compound & symmetry & system & theory & remark & result & lab value \\
\hline
(100) C49 ZrSi₂ surface & - & 7.3 Å thick film & HSE12s & - & workfunction 4.5 eV & ZrSi2 (Cmcm): work function 3.9 eV \\
(10-10) Sc₃Cu₄Si₂ surface & P-62m, #189 & 11.0 Å thick film & HSE06 & - & calculated E_gap 0.0 eV & - \\
(100) SnPtO₄ surface & Cmmm, #65 & 16.3 Å thick film & HSE06 & - & VBM depth below vacuum 8.1 eV & - \\
(110) Cs₂RuCl₆ surface & Fm-3m, #225 & 7.2 Å thick film & HSE06 & - & magnetic moment per atom 0.2 μB/atom & - \\
Pt₂Ni₃Al₅ & P4/mmm, #123 & V_Ni (q = 0) (14-fold site), relative to the pure elements, supercell of 40 atoms & PET-OMat-S (machine-learned potential) & - & defect formation enthalpy ΔHf 1.1 eV & - \\
(111) Rh₃Sn surface & Pm-3m, #221 & 11.3 Å thick film & SCAN+rVV10 & - & specific surface energy 1.6 J m-2 & - \\
MnSbS₂Cl & Pnma, #62 & Se_S (5-fold site), 1 of 16 replaced & r2SCAN+rVV10 & not the ground state & calculated widest gap in the density of states around EF 1.305 eV; calculated HOMO-LUMO gap 1.305 eV & - \\
AlB2-type TiB2 & P6/mmm & Br substituting for B, 1 in 16 & r2SCAN & - & ΔE_sub 10.4 eV & - \\